HSE06 gives the (100) surface of Ni2Ba2ClF7 [P21/m, No. 11] (top layer 2 F, then 2 F and Ba, from the bulk band edges) an electron affinity of 1.72 eV.